WC gives Pt2Mo-type VNi2 (Immm) a density of states within about 0.2 eV of the Fermi energy of 0.854 states/eV per atom and an average Fermi velocity of 3.482 10⁵ m/s.